Relaxed structures from a DFT study of these cases:
- the reaction Hf(SCH3)3* + Cl* + CH3SH(g) → Hf(SCH3)4* + HCl(g) at a top Hf atom (originally bonded to 4 O and 3 Cl) on chlorinated monoclinic HfO2(-111), with 9.2 Cl per nm²
- the reaction Hf(SCH3)4* → Hf vacancy + Hf(SCH3)4(g) at a top Hf atom (originally bonded to 4 O and 3 Cl) on chlorinated monoclinic HfO2(-111), with 9.2 Cl per nm²
- the reaction Hf* + 4 Cl* → Hf vacancy + HfCl4(g) at a top Hf atom (originally bonded to 4 O and 3 Cl) on chlorinated monoclinic HfO2(-111), with 9.2 Cl per nm²
- the reaction Hf* + 4 Cl* + 4 CH3SH(g) → Hf vacancy + Hf(SCH3)4(g) + 4 HCl(g) at a top Hf atom (originally bonded to 4 O and 3 Cl) on chlorinated monoclinic HfO2(-111), with 9.2 Cl per nm²
- a top Hf atom (originally bonded to 4 O and 3 Cl) carrying 3 SCH3 (the surface has 3 Cl fewer) on chlorinated monoclinic HfO2(-111), with 9.2 Cl per nm²
- a top Hf atom (originally bonded to 4 O and 3 Cl) carrying 4 SCH3 (the surface has 4 Cl fewer) on chlorinated monoclinic HfO2(-111), with 9.2 Cl per nm²

They can include metastable forms and reference structures, such as a clean host or a free molecule. Learned potentials proposed many of the starting structures, and made any amorphous part.

A slab (C4Cl20H12Hf36O60S4), relaxed in r2SCAN+rVV10 with the first 42 atoms held:
136
Lattice="11.8704 0 0 -4.9449 11.0328 0 0 0 30" pbc="T T F"
Cl 4.511 2.11 6
Cl -1.092 5.788 6.001
Cl 5.171 9.465 6
Cl -0.351 2.509 6.469
Cl 5.913 6.187 6.468
Cl 0.31 9.863 6.469
Cl 7.944 3.608 6.684
Cl 2.34 7.286 6.684
Cl -3.265 10.963 6.684
Cl 7.888 0.628 6.99
Cl 2.283 4.305 6.99
Cl -3.322 7.982 6.99
O 10.39 0.469 8.192
Hf 9.594 2.335 8.177
O 4.785 4.146 8.191
Hf 3.989 6.012 8.177
O -0.821 7.824 8.192
Hf -1.616 9.69 8.177
Hf 3.752 2.41 8.281
Hf -1.853 6.087 8.281
Hf 4.413 9.765 8.281
O 4.139 0.48 8.472
O -1.466 4.158 8.473
O 4.799 7.835 8.473
Hf 6.124 0.074 8.667
Hf 0.519 3.752 8.666
Hf 6.784 7.429 8.666
O 1.78 2.051 8.759
O 8.045 5.729 8.76
O 2.44 9.406 8.759
Hf 0.452 0.42 8.874
Hf 6.717 4.098 8.874
Hf 1.112 7.775 8.874
O 5.896 2.092 9.122
O 0.29 5.77 9.121
O 6.556 9.447 9.121
O -0.585 2.196 9.509
O 5.681 5.873 9.509
O 0.076 9.551 9.509
O 8.383 2.891 9.671
O 2.777 6.569 9.671
O -2.828 10.246 9.671
O 3.756 2.938 10.383
O -1.866 6.582 10.371
O 4.441 10.301 10.4
O 6.619 0.201 10.747
O 1.01 3.831 10.748
O 7.279 7.541 10.74
O 0.247 0.301 11.009
O 6.499 3.974 10.967
O 0.883 7.655 10.989
Hf 5.435 2.019 11.256
Hf -0.167 5.699 11.262
Hf 6.1 9.379 11.303
O 4.849 7.768 11.408
O 4.179 0.406 11.455
O -1.408 4.08 11.505
Hf -0.261 2.31 11.642
Hf 5.972 5.973 11.551
Hf 0.385 9.661 11.626
Hf 8.523 3.486 11.691
Hf 2.913 7.18 11.713
Hf -2.687 10.825 11.7
O 4.08 5.377 11.842
O -1.558 9.048 11.827
O 9.67 1.7 11.86
Hf 8.408 0.086 11.964
Hf 2.835 3.76 12
Hf -2.785 7.431 11.959
O 2.433 9.216 12.271
O 1.763 1.845 12.412
O 7.931 5.519 12.373
O 1.603 5.58 12.425
O 7.245 1.961 12.499
O -3.991 9.257 12.545
O 4.499 2.804 12.831
O -1.127 6.514 12.848
O 5.138 10.174 12.93
O 0.473 10.161 13.611
O -0.207 2.664 13.71
O 8.887 3.627 13.806
O 3.086 7.28 13.76
O -2.403 10.896 13.799
Cl 5.791 6.81 13.995
O 7.996 0.028 14.104
O -3.162 7.328 14.07
O 2.751 4.01 14.184
O 6.433 3.921 14.443
Hf 2.207 9.043 14.403
Hf 1.393 1.53 14.503
Hf 7.828 5.391 14.495
Hf 1.853 5.805 14.535
Hf 7.591 2.055 14.608
O 0.778 7.605 14.554
Hf -3.463 9.273 14.682
O -4.8 10.944 14.677
Hf 4.561 3.201 14.907
O 0.052 5.072 14.915
Hf -1.105 6.96 14.959
Hf 5.045 10.732 14.954
O 5.723 1.467 15.058
O -1.523 8.954 15.075
Hf -0.674 10.923 15.097
O 9.601 1.608 15.222
O 3.253 1.702 15.243
Hf -1.369 3.578 15.154
O -2.333 5.374 15.492
O 3.943 9.11 15.607
S 7.089 7.82 16.53
Cl 1.077 9.957 16.596
Cl 0.42 2.59 16.669
S 2.957 6.436 16.729
Cl 8.115 3.364 16.787
Cl -2.722 10.707 16.825
Cl 4.752 3.695 17.231
Cl -0.594 6.983 17.349
Hf 4.49 8.358 17.496
S 5.735 10.599 17.57
H -2.752 8.094 17.81
H 1.558 4.858 17.874
H 8.649 0.823 18.087
C 8.076 7.943 18.062
C 2.273 5.61 18.195
H 10.139 1.79 18.271
C 9.677 0.82 18.436
H 7.947 7 18.585
H 3.102 5.155 18.729
H 7.7 8.769 18.66
H 1.78 6.375 18.79
Cl 5.329 6.833 19.133
S 2.874 9.18 19.098
H 9.691 0.582 19.497
H 4.757 9.554 20.612
C 3.736 9.188 20.707
H 3.763 8.176 21.105
H 3.172 9.841 21.371
